formula & case & functional & remark & new Si–F bond length in the product [angstrom] \\
\hline
mono-F-terminated Si(100)-(2×1) (one F bonded to each dimer atom) & etch step (*Ge)(*Si)(*SiF)SiF + F(g) → Si-F-Si, with the radical bridging the two atoms whose bond has parted (F• breaking the Si-Si dimer bond; Ge in place of one of the site's Si neighbours), surface area of 1.18 nm² per cell & r²SCAN+rVV10 & its electronic state is in doubt & 1.81 \\